Calculations on gaseous Mn(hfac)2 (hfac: hexafluoroacetylacetonato) with ωB97M(2)//PBE0-D3(BJ) yield an energy of the quartet relative to the sextet of 66.7 kJ/mol.